Computed values

LDA+SOC run on S₂Se₅TeZr₄ (#156) finished: calculated band gap = 0.0 eV
HSE06 run on Cr₇Mo (#139), at 6 GPa finished: bulk elastic modulus = 315 GPa
PBEsol+D3(BJ)-ATM run on Al₃Ga₃N₂P₄ (#156) finished: ΔE_f = -0.4 eV per atom
PET-MAD-S 1.6 (machine-learned potential) run on As₂BaSb (#12), at 4 GPa finished: average volume per atom = 28 Å³ per atom
r2SCAN+D3(BJ) run on Al₂Nb₅W (#115) (remark: doubtful: it includes the strain energy of another functional's geometry) finished: ΔE_f = -0.2 eV per atom
rev-vdW-DF2 run on Pd₃Sc₂Y (#123), at 10 GPa finished: density of states within about 0.2 eV of the Fermi energy = 0.669 states/eV per atom
HLE16 run on Bi6O8Se (R-3) finished: calculated minimum direct band gap = 2.810 eV
LDA run on Ge2TiSiO8 (Pmmm) finished: electron effective mass = 0.87 m₀
PBEsol run on AsGaIn₅N₅ (#8), -2% (001) biaxial strain finished: calculated band gap = 0.0 eV
PBEsol run on mawsonite Cu₆Fe₂S₈Sn, +1.5% (001) biaxial strain (remark: not the ground state) finished: net magnetization = 0.3 μ_B/atom
PET-OMAD-S (machine-learned potential) run on AlPd₃ (#139) finished: bulk elastic modulus = 177 GPa
optB88-vdW run on HfTiGe2O8 (Imm2), +1.5% biaxial strain in the (001) plane finished: calculated minimum direct band gap = 1.562 eV
PBEsol run on AsH₄O₈PRb₂ (#5) finished: calculated minimum direct band gap = 4.479 eV
WC run on Al₂Ti₂W (#127) (remark: doubtful: it includes the strain energy of another functional's geometry) finished: ΔE_f = -0.1 eV per atom
revM11 run on As₂Ru₂SeTe (#2), fixed Fe₂As₂TeSe cell finished: calculated minimum direct band gap = 6.611 eV
PBEsol run on As₂Hg₄Sr (#166), -2.4% uniaxial deformation along [112̄0] (remark: doubtful) finished: E_strain = 1.203 meV atom⁻¹
r2SCAN run on Cu₂Se₃Si (#9) finished: threshold energy for strong absorption (10 per micrometer) = 1.523 eV, optical reflectivity at a wavelength of 589 nm = 30.93 %, refractive index at 589 nm = 3.299, k at 589 nm = 0.790, refractive index at 193 nm = 2.447, k at 193 nm = 1.783
MACE-MPA-0 (machine-learned potential) run on La₂O₆PtZn (#148) finished: ΔE_f = -2.3 eV per atom
PBEsol run on AlAsGaP (#156), +3% (0001) biaxial strain finished: orientationally averaged effective hole mass (harmonic average) = 0.333 m₀, E_strain = 19.75 meV atom⁻¹, half-trace of the in-plane stress tensor (compression negative) = 4.807 GPa
r2SCAN run on Si₄Ti₃ (#12) finished: density of states within about 0.2 eV of the Fermi energy = 0.559 states/eV per atom
PET-MAD-S 1.6+D3(BJ) (machine-learned potential) run on Hg2Zn2S3Se (R3m) finished: lowest optical phonon frequency at Γ (imaginary shown as negative) = 20.94 1/cm
r2SCAN run on CN₃Zr₄ (#65) finished: ΔE_f = -1.8 eV per atom
N12-SX run on Se₆Sn₂Zr (#164) finished: calculated minimum direct band gap = 1.607 eV
r2SCAN run on Lu₂OS₂ (#14), at 10 GPa finished: average volume per atom = 17 Å³ per atom
PBEsol+U run on cesium manganese tribromide (#221), fixed CsMnCl₃ cell finished: net magnetization = 0.0 μ_B/atom
WC run on HgS₅SeZn₅ (#156) finished: ΔE_f = -0.7 eV per atom
MACE-MPA-0 (machine-learned potential) run on Ge₂HfO₆Sr (#216) (remark: without LO-TO splitting) finished: top zone-centre optical mode = 815 1/cm
vdW-DF-cx run on Co2Pt2NiAl5 (Amm2), +2.4% uniaxial strain along [010] finished: net magnetization = 0.0 μ_B/atom
MACE-MPA-0 (machine-learned potential) run on CoMgMn₂ (#216) (remark: not the ground state) finished: isotropic shear modulus μ (Hill approximation) = 44.94 GPa, isotropic Young's modulus in the Voigt–Reuss–Hill (VRH) scheme = 118.2 GPa, stiffness matrix element C11 = 130.9 GPa, stiffness matrix element C12 = 93.84 GPa, stiffness matrix element C44 = 80.09 GPa, Voigt-Reuss-Hill Poisson ratio ν_VRH = 0.315
HISS run on Fe3As (Pm-3n) finished: net magnetization = 2.2 μ_B/atom
r2SCAN run on AgAl₂Ba (#166) finished: average volume per atom = 27 Å³ per atom
HSEsol run on Ti2BiSb3 (Fmm2) finished: calculated band gap = 0.0 eV